When a single CH4 molecule on suspended single-layer h-BN containing a one-ring, six-atom vacancy with 6 singly H-terminated edge atoms (at the saddle point for passage through the sheet) is calculated with r2SCAN+rVV10, the 13th highest harmonic vibrational frequency of the guest with the sheet fixed is 312 cm-1 and the 14th highest harmonic vibrational frequency of the guest with the sheet fixed is 238 cm-1.
When one H atom on free-standing pristine graphene (where it lands) is calculated with r2SCAN+rVV10, the highest harmonic normal-mode frequency of the guest with all host atoms fixed is 2630 cm-1, the 2nd highest harmonic normal-mode frequency of the guest with all host atoms fixed is 1114 cm-1 and the 3rd highest harmonic wavenumber of the guest with the sheet frozen is 1113 cm-1.
When one Ar atom on free-standing monolayer h-BN with a triangular nine-atom hole (six B and three N) whose 9 rim atoms each carry one H (at the saddle point for passage through the sheet) is calculated with r2SCAN+rVV10, the highest harmonic normal-mode frequency of the guest with all host atoms fixed is 129 cm-1.
When one He atom on free-standing graphene with a divacancy (at the saddle point for passage through the sheet) is calculated with r2SCAN+rVV10, the highest harmonic normal-mode frequency of the guest with all host atoms fixed is 1322 cm-1, the 2nd highest harmonic normal-mode frequency of the guest with all host atoms fixed is 575 cm-1 and the frozen-sheet imaginary wave number ν̃‡ along the reaction coordinate is 614 cm-1.